Formula & Symmetry & Case & Theory & Remark & Result \\
\hline
bimolecular gas-phase abstraction step O + Pt(CH$_3$)$_2$(CO)$_2$ → Pt(CH$_2$)(CH$_3$)(CO)$_2$ + OH & - & - & CCSD(T)//ωB97X-D3(BJ) & the same calculation in ωB97M-V missed its lab check on activation energies; its basis overbinds saddles with such heavy atoms, so the barrier is probably too low & enthalpy of activation at 298 K (triplet pathway, from separated reactants) 17.8 kJ/mol \\
otherwise uncovered (11$\bar{2}$0) surface of GaN & - & reaction N2H4(g) + C2H5* → N2H3* + C2H6(g) (exchange with a surface group; the molecule's H atom bonds to the surface group's C atom, and the rest of the molecule stays on the surface) at a surface Ga atom, a neighbouring N bears H, 1.14 nm² cell & r²SCAN+rVV10 & - & ΔZPE‡ (transition state minus adsorbed state) -0.19 eV; ZPE correction to the transition state energy, referenced to the separated reactants -0.17 eV; ΔZPE_ads before reaction 0.02 eV; ZPE(separated products) − ZPE(separated reactants) -0.03 eV \\
amorphous In-Zn-O with In:Zn = 1:1 & - & In atom (bonded to 6 O; 3.91 Å from the defect) at interstitial H (charge +1; as a hydroxyl; nearest metals Zn at 2.2 Å, In at 2.6 Å, In at 2.7 Å, In at 2.7 Å and In at 2.9 Å) & LAK on r²SCAN geometries & such values missed their lab check, which had only other elements; a learned potential made the glass & C_Q(¹¹⁵In) 274 MHz \\
IrAl/ZrO$_2$/IrAl capacitor (polar Pca2_1 (001) film, (110) electrodes, short-circuited) & - & 8 cation planes thick, CsCl-type IrAl strained to fit the film, abrupt single-domain model, polarization counted from cubic fluorite & RPBE on r²SCAN+rVV10 geometries & the same calculation in r2SCAN+rVV10 missed its lab check; includes any change in the interface's bonding & electron barrier change ΔΦ$_n$ upon polarization switching (away from the electrode minus toward it) -0.39 eV \\
amorphous phase of In-Ga-Zn-O with 1:3:6 cation stoichiometry & - & 84 O atoms, defect-free, quenched sample 6 & r2SCAN meta-GGA & not checked against measurements; a learned potential made the glass & average initial-state O 1s binding energy shift of the 6 atoms coordinated by 1 In, 1 Ga and 1 Zn relative to the overall O average -0.25 eV; average initial-state O 1s binding energy shift of the 6 atoms coordinated by 1 In, 1 Ga and 2 Zn relative to the overall O average -0.01 eV; average initial-state O 1s binding energy shift of the 9 atoms coordinated by 4 Zn, relative to the average over all O atoms -0.01 eV \\
tetragonal-phase (P4mm) KNbO$_3$(001) with SrO-terminated SrMoO$_3$(001) top and bottom contacts shorted together & - & 17 cation planes thick, ending in NbO2, cubic perovskite SrMoO3 strained to fit the film, started as one domain, polarity named as it started, planes counted from the interface that the polarization points away from & r²SCAN+rVV10 & not checked against measurements; the film split into two opposed domains, so its polarization and field are only means & layer-projected DOS at the Fermi energy, cation layer 1 0.38 per eV per cation; layer-projected DOS at the Fermi energy, cation layer 2 0.0035 per eV per cation; layer-projected DOS at the Fermi energy, cation layer 3 0.22 per eV per cation; layer-projected DOS at the Fermi energy, cation layer 4 0.0032 per eV per cation; layer-projected DOS at the Fermi energy, cation layer 5 0.25 per eV per cation; layer-projected DOS at the Fermi energy, cation layer 6 0.0043 per eV per cation \\
CuBr (110) & - & reaction Cu* + Br* + 2 NH3(g) → Cu vacancy + CuBr(NH3)2(g) at a top Cu atom (originally bonded to 3 Br), 1.78 nm² cell & r²SCAN+rVV10 & not checked against measurements; the whole slab distorted, so it may not be the real surface & overall reaction energy, normalised to the number of atoms removed 0.53 eV \\
wurtzite AlN & P6$_3$mc, hexagonal & hydrogen–beryllium defect pair (H$_{i}$–Be$_{Al}$), charge -1, spin 1/2, about Cs symmetry, nucleus: Al with 4 N at 1.87 to 1.91 Å, 3.86 Å from the atom with the most spin, mean of 2 alike & DD-PBE0 on HSE06 geometries & this charge is never the stable one; the isotropic part lacks core polarization & isotropic component of the aluminum-27 hyperfine interaction 45.2 MHz; b(²⁷Al) = (A$_∥$ − A$_{iso}$)/2 3.66 MHz \\